Formula  Space group  Case  Functional  Remark  Result  measured
4H-carborundum  P63mc  +1.2% shear deformation between [1-100] and [0001]  DFT-PBEsol  -  hole effective mass m_h* harmonically averaged over directions 0.704 m0; strain energy 0.732 meV atom⁻¹; shear component of the stress tensor 1.891 GPa  unstrained SiC (4H, P63mc): hole mass = 1 m_e (300 K)
NaSbO3  Cmcm  -  DFT-PBEsol  doubtful  hole effective mass m_h* harmonically averaged over directions 1.438 m0  -